Computed values

silver indium telluride (space group No. 122), Sb on the Ag site, substitution level 1/8 by r2SCAN+SOC (remark: doubtful: it includes the strain energy of another functional's geometry) → substitutional energy 2.78 eV
Cs6Na3Ir3O2Cl16 (space group No. 2), long dopant–dopant distance by DFT-PBEsol → net μ_spin per cell 2 μB, maximum site-projected spin moment 0.423 μB, E(pair) − E(isolated defects) -0.068 eV